HSE06 on r2SCAN geometries predicts that a Ga atom (neighbours O at 1.84, 1.88, 2.01 and 2.02 Å; H at 1.67 Å; nearest metal Zn at 3.11 Å; 1.67 Å from the defect) at an O vacancy holding one H (charge -1; as H on metal; the missing O was bonded to 1 In, 1 Ga and 2 Zn; nearest metals Ga at 1.7 Å, Zn at 2.0 Å, Zn at 2.4 Å, In at 3.1 Å and Ga at 3.2 Å) in amorphous InGaZnO4 (remark: such values missed their lab check; a learned potential made the glass; it may ionize in a larger cell; metals trap two of the electrons, and in HSE06 such forms are almost never as stable as charge +1) has a ⁷¹Ga NMR quadrupolar coupling parameter C_Q of 23.3 MHz and an asymmetry parameter η of the electric field gradient tensor of 0.45.